| formula | case | theory | remark | quadrupole coupling C_Q of ⁷¹Ga [MHz] | field-gradient asymmetry η |
|---|---|---|---|---|---|
| amorphous In-Ga oxide (In:Ga = 2:1) | Ga atom (bonded to 5 O at 1.84 to 2.09 Å), defect-free, quenched sample 5 | r²SCAN | such values missed their lab check; a learned potential made the glass | -23.6 | 0.51 |